Simulation summary

formula & case & functional & remark & Be 1s BE shift due to initial-state effects, relative to the Be-on-Ga defect at q = -1 [eV] & final-state screening term in ΔEB(Be 1s) relative to Be_Ga(q = -1) [eV] \\
\hline
zinc-blende gallium arsenide & beryllium–gallium complex (Be_Ga–Ga_As), charge +1, atom: Be with 3 As at 2.21 to 2.22 Å and 1 Ga at 2.79 Å, part of the defect & r2SCAN ΔSCF & such values missed their lab check, which had only other elements; the ground state's spin is unsure; one k-point can split like atoms by about 0.3 eV; functionals differ on Be's initial-state shifts & 0.68 & -0.03 \\